DFT results

Compound, Space group, System, Theory, Remark, Result
Zr₄W, I4/m, -, EAM (force field), -, frequency of the lowest Γ-point optical mode (negative values denote imaginary frequencies) 86.14 cm⁻¹
Rb2ZnS2, Ibam, -, r2SCAN, -, volume 29 Å^3/atom
ordered Sb₀.₇₅As₀.₂₅Bi₃, R3m, -, r2SCAN+rVV10, -, crystallographic density Dx 8.762 g/cm^3; average nearest-neighbour interatomic distance 2.970 Å; a 8.692 Å; lattice parameter c 25.62 Å; mean Bi-site bond distance (CN = 3) 3.009 Å
CdTlSbS, R3m, -, MACE-MPA-0 (machine-learned potential), -, shear modulus (VRH average) 12.07 GPa; E_Hill 32.85 GPa; elastic tensor component C11 57.80 GPa; elastic tensor component C12 32.34 GPa; elastic tensor component C13 27.82 GPa; elastic tensor component C33 62.52 GPa
ZrIrNiSn, R3m, uniaxial strain ε = -1.2% along [112̄0], LDA (VWN), -, mean density of states in a window of roughly ±0.2 eV centred on EF 0.681 states/eV per atom; average band velocity magnitude at EF 3.494 10⁵ m/s
NbCr₂Rh₃, Pmma, -, PBE, -, maximum local spin moment 2.170 μB
C7H8S, P21, at 2 GPa, DD-r2SCANH, -, calculated direct band gap 6.052 eV
Ba7AlBi2O2, I4/mmm, -, MACE-MPA-0 (machine-learned potential), -, volume 36 Å^3/atom
Ba2ZnO3, P-3m1, -, HSE06, -, calculated energy band gap 3.4 eV
ZnLuAlS₄, I4̄, -, PET-OMAD-S+D3(BJ) (machine-learned potential), -, elastic tensor component C11 113.7 GPa; elastic tensor component C12 31.11 GPa; elastic tensor component C13 28.26 GPa; elastic tensor component C33 33.10 GPa; elastic tensor component C44 16.13 GPa
Mg₃HfTi₂Ag₆, Cmmm, uniaxial strain ε = +2% along [100], MACE-MPA-0 (machine-learned potential), doubtful: it relaxed to a cell whose proportions differ from the given one's by over 8%, strain-induced change in total energy 1.521 meV per atom; uniaxial stress (tension positive) 1.331 GPa
COSe, R3m, pressure: 4 GPa, HSE06+D3, -, calculated direct band gap 4.731 eV; direction-averaged hole mass mh (harmonic mean) 1.548 m₀